Calculated properties

When the transition state for diffusion of Si into the Al-terminated γ-TiAl(110) surface (indices of the four-atom cell, 1.5 Si atoms/nm², between its most stable site on the surface and that up to 2.15 Å deep) is calculated with rev-vdW-DF2 (remark: a whole plane shifted sideways, so it may depend on the slab's size; rough, as the saddle is mainly a motion of other atoms; the saddle leads to a state with a displaced host atom), the vibrational wavenumber of Si in the frozen host (lower of two modes normal to the path) is 360 cm^-1 and the ν_⊥(Si) (higher of two modes perpendicular to the path, fixed host) is 442 cm^-1.